Calculated properties

When a Lu-for-Ti substitution (LuTi) (8-fold site) in hexagonal Ti5Si3 (substituted fraction x = 1/20) is calculated with DFT-HSE06, the density of states within about 0.4 eV of the Fermi level is 0.415 states/eV per atom. We ran DFT-HSE06 on a neutral Au vacancy (8-fold site) in LaAu5Ga2Sn in P4/mmm (36-atom cell) and found that its density of states within about 0.4 eV of the Fermi level is 0.334 states/eV per atom. We ran rev-vdW-DF2 on CuNiAl3 in Cmcm and found that its density of states within about 0.4 eV of the Fermi level is 0.396 states/eV per atom. We ran DFT (LDA) on a W-for-Mo substitution (WMo) in Mo2CrMn3 in R-3m (substituted fraction x = 1/8) and found that its density of states within about 0.4 eV of the Fermi level is 1.497 states/eV per atom, its net spin moment of the cell is 0.034 μB and its largest spin moment on one atom is 0.005 μB. When Sr3RhIn3Sn2 in P31m is calculated with r²SCAN+SOC (remark: doubtful: the average over energy may be far from the value at the Fermi level itself, and can even change the other way), the density of states within about 0.4 eV of the Fermi level is 0.502 states/eV per atom. We ran optPBE-vdW on NbRu2Li in Fm-3m and found that its density of states within about 0.4 eV of the Fermi level is 0.794 states/eV per atom. We ran r²SCAN+D3(BJ) on a neutral native S interstitial (S_i) in Hf3ZrS5Te3 in P3m1 (supercell of 48 atoms) and found that its density of states within about 0.4 eV of the Fermi level is 0.185 states/eV per atom. When a Zn-for-Al substitution (ZnAl) (site 9 of 9) in PtAgCuAl9 in P4mm (substituted fraction x = 1/36) is calculated with DFT-r2SCAN, the density of states within about 0.4 eV of the Fermi level is 0.282 states/eV per atom. When Y substituting for Nb in A15 Nb3Pt in Pm-3n (1 in 24) is calculated with DFT-r2SCAN, the density of states within about 0.4 eV of the Fermi level is 0.969 states/eV per atom. We ran DFT (LDA) on a Br-for-Te substitution (BrTe) (site 3 of 4) in W3MoSe4Te4 in Pm (dopant: Br, 25%) and found that its density of states within about 0.4 eV of the Fermi level is 0.303 states/eV per atom. We ran DFT-r2SCAN on a neutral In vacancy (next to 6 In and 6 Sn) in In7Sn2 in P-31m (27-atom cell) and found that its density of states within about 0.4 eV of the Fermi level is 0.464 states/eV per atom. We ran DFT-PBEsol on a neutral Nb vacancy (VNb) (13-fold site) in Nb5S2 in P-1 (supercell of 28 atoms) and found that its density of states within about 0.4 eV of the Fermi level is 0.703 states/eV per atom. We ran DFT-PBEsol on a W-for-Nb substitution (WNb) (site 2 of 2) in Ti2Si3Nb2C7 in Cm (substituted fraction x = 1/6) and found that its density of states within about 0.4 eV of the Fermi level is 0.315 states/eV per atom. When the neutral O interstitial (O_i) in Hf2Nb2WC5 in R3m (supercell of 40 atoms) is calculated with DFT-r2SCAN, the density of states within about 0.4 eV of the Fermi level is 0.266 states/eV per atom. We ran TM on SrLaAl2O6 in P4/mmm and found that its density of states within about 0.4 eV of the Fermi level is 0.578 states/eV per atom. We ran DFT (LDA) on an Ag-for-Mg substitution (AgMg) in MgSc3Ru2 in P4/mmm (dopant: Ag, 11.1%) and found that its density of states within about 0.4 eV of the Fermi level is 0.605 states/eV per atom.